{"formula": "Co2 Ni5 Si1", "sg": "P4/mmm", "xc": "r2SCAN", "magnetic moment [μB/atom]": 0.8}
{"formula": "Bi2 C3 Zr4", "sg": "P-3m1", "xc": "r2SCAN", "magnetic moment [μB/atom]": 0.0}
{"formula": "Pd6 Ta1 Zr1", "sg": "P6_3/mmc", "xc": "r2SCAN", "magnetic moment [μB/atom]": 0.0}
{"formula": "Na3Ga3W2O12", "sg": "Ia-3d", "xc": "r2SCAN", "magnetic moment [μB/atom]": 0.0}